[r2SCAN] MgO [Fm-3m, no. 225], boron-gallium pair (B_Mg–Ga_Mg), net charge +2 e (remark: such values missed their lab check): initial-state E_B(defective) − E_B(pristine) for O 1s, averaged over 2 atoms 3.7 Å from the defect center = 0.96 eV, initial-state O 1s core-level binding energy shift relative to the pristine crystal for an atom 4.4 Å from the defect center = 0.79 eV
[r2SCAN] monoclinic HfO2, sulfur-yttrium pair (S_O–Y_Hf), q = -1, 3-fold coordinated O site, host O–Hf bond lengths 2.04–2.14 Å (remark: such values missed their lab check): initial-state O 1s core-level binding energy shift relative to the pristine crystal for an atom 2.2 Å from the defect center = -0.46 eV, initial-state E_B(defective) − E_B(pristine) for O 1s, averaged over 2 atoms 2.3 Å from the defect center = -0.44 eV, initial-state O 1s core-level binding energy shift relative to the pristine crystal for an atom 2.7 Å from the defect center = -0.52 eV, initial-state O 1s core-level binding energy shift relative to the pristine crystal for an atom 3.0 Å from the defect center = -0.37 eV, initial-state E_B(defective) − E_B(pristine) for O 1s, averaged over 2 atoms 3.4 Å from the defect center = -0.41 eV, initial-state E_B(defective) − E_B(pristine) for O 1s, averaged over 2 atoms 3.5 Å from the defect center = -0.30 eV
[r2SCAN] cubic Y2O3, aluminum-oxygen pair (Al_Y–O_i), q = 0, 6-fold coordinated Y site, host Y–O bond lengths 2.25–2.33 Å (remark: such values missed their lab check): initial-state ΔE_B(O 1s) w.r.t. perfect crystal (one atom at r = 2.7 Å from defect center, higher-valued of 2 site types at this r) = 0.14 eV, initial-state O 1s core-level binding energy shift relative to the pristine crystal for an atom 3.6 Å from the defect center = 0.00 eV, initial-state E_B(defective) − E_B(pristine) for O 1s, averaged over 2 atoms 3.9 Å from the defect center = -0.07 eV, initial-state O 1s core-level binding energy shift relative to the pristine crystal for an atom 5.1 Å from the defect center = -0.17 eV, initial-state O 1s core-level binding energy shift relative to the pristine crystal for an atom 5.5 Å from the defect center = 0.14 eV
[r2SCAN] monoclinic ZrO2, aluminum-gallium pair (Al_Zr–Ga_Zr), net charge -2 e (remark: such values missed their lab check): initial-state ΔE_B(O 1s) w.r.t. perfect crystal (one atom at r = 2.9 Å from defect center, higher-valued of 2 site types at this r) = -0.40 eV, initial-state O 1s core-level binding energy shift relative to the pristine crystal for an atom 3.0 Å from the defect center = -0.57 eV, initial-state O 1s core-level binding energy shift relative to the pristine crystal for an atom 3.4 Å from the defect center = -1.02 eV, initial-state O 1s core-level binding-energy shift relative to the perfect crystal (single atom 3.8 Å from the defect center, lower value of the 2 inequivalent sites at that distance) = -0.63 eV, initial-state ΔE_B(O 1s) w.r.t. perfect crystal (one atom at r = 3.8 Å from defect center, higher-valued of 2 site types at this r) = -0.48 eV, initial-state O 1s core-level binding energy shift relative to the pristine crystal for an atom 3.9 Å from the defect center = -0.31 eV